Calculated properties

When the (1 0 0) surface plane of TaTi3 (Imm2) (8.4 Å film) is calculated with r2SCAN, the D(E) averaged from about 0.2 eV below to about 0.2 eV above EF is 1.292 states/eV per atom.
When CoIn8 (P-62m) is calculated with HISS, the D(E) averaged from about 0.2 eV below to about 0.2 eV above EF is 0.342 states/eV per atom.